HSE run on α-quartz silica, aluminum-on-silicon substitution neighboring a carbon-on-silicon substitution, charge 0, spin 1/2, about C1 symmetry, nucleus: Si with 4 O at 1.60 to 1.66 Å, 1.66 Å from the atom with the most spin (remark: the isotropic part lacks core polarization) finished: eigenvalue of A(²⁹Si) closest to zero = 36.2 MHz, ²⁹Si hyperfine parameter A2 (principal values ordered by magnitude) = 38.1 MHz, ²⁹Si A-tensor eigenvalue of greatest magnitude = 39.1 MHz